r²SCAN run on Mg2 N2 Ti3 (R-3m) finished: shear modulus of elasticity = 81 GPa, Young's modulus = 195 GPa